With BEEF-vdW, we obtain for Si4SOSe6 in Cm (remark: doubtful: it includes the strain energy of another functional's geometry) an alloy formation enthalpy from the C2/m parent compounds Si<sub>2</sub>SSe<sub>3</sub> and Si<sub>2</sub>OSe<sub>3</sub> of -3.130 meV per atom.